Computed values

TaTiN$_2$ (I4$_1$/amd), substitutional manganese on the tantalum site, ordered alloy | optB86b-vdW on r2SCAN geometries (remark: not checked against measurements) | heat of solution of manganese (references: bulk Mn and bulk Ta): 1.62 eV
Al$_3$Ni$_2$ (P-3m1), interstitial fluorine, lowest-energy site, F coordinated by 2 Al, host Ni atoms relaxed off their lattice sites, F$_2$(g) reference | r2SCAN+rVV10 on rescaled r2SCAN geometries (remark: not checked against measurements) | solution energy E$_{sol}$ excluding zero-point energy: -2.68 eV | solution energy with zero-point vibrational energy (ZPVE) evaluated at the r2SCAN level: -2.66 eV
TiSi (Pnma), substitutional palladium on the silicon site | RPBE on r2SCAN geometries (remark: not checked against measurements) | heat of solution of palladium (references: bulk Pd and bulk Si): 1.04 eV
Ta$_2$N (P-31m), substitutional cadmium on the tantalum site, chemical potentials bounded by the elemental phases or spontaneous vacancy formation, competing compounds not considered | PBEsol on r2SCAN geometries (remark: not checked against measurements) | solution energy of Cd under Ta-rich conditions, relative to bulk Cd: 3.34 eV | solution energy of Cd under N-rich conditions, relative to bulk Cd: 1.76 eV